First-principles data

formula, space group, case, method, remark, result, experimental value
orthorhombic TlZr₄Sc, "Cmmm, #65", -, r²SCAN, without LO-TO splitting, ω_max(Γ) 207 cm^-1, -
rhombohedral GeSi₆C, "R3m, #160", uniaxially strained by +2.4% along [1-100], GGA-PBEsol, -, wavenumber of the lowest-lying optical phonon at the Brillouin zone centre (negative if imaginary) 82.45 cm^-1, -
pyrite-type NiAs₂, -, -, r²SCAN, -, formation energy -0.27 eV per atom, -
Ta4Rh3Au5, Cm, -, GGA-PBEsol, -, volume 16.1 Å³ per atom, -
trigonal Ga₂Fe₂S₅, "P-3m1, #164", -, r2SCAN+rVV10, not the ground state, volume 18.9 Å³ per atom, -
monoclinic Ga₃InP₂As₂, "Cm, #8", -, r²SCAN, without LO-TO splitting, ω_max(Γ) 359 cm^-1, -
tetragonal Ru₂YSiP, "I4mm, #107", -, GGA-PBEsol, without LO-TO splitting, ω_max(Γ) 433 cm^-1, -
BaPtCd3, I4mm, -, TM, -, formation energy -0.31 eV per atom, -
rhombohedral LuC₃O₆H₃, "R3m, #160", -, GGA-PBEsol, -, calculated energy band gap 3.78 eV, -
33R-SiC, "R3m, #160", (11-20)-plane biaxial strain: -1%, DD-r2SCANH, -, calculated energy band gap 3.07 eV, "unstrained SiC (33R, R3m): band gap 3.0 eV"
orthorhombic Ag₂KCl₃, "Immm, #71", -, SevenNet-l3i5 (machine-learned potential), -, bulk elastic modulus 24 GPa, -
rhombohedral HfScYMgO₆, "R3, #146", (0001)-plane biaxial strain: -1.2%, LDA, -, total energy per atom referenced to zero strain 3.842 meV/atom; average in-plane stress (σ_xx + σ_yy)/2 (tensile > 0) -4.410 GPa, -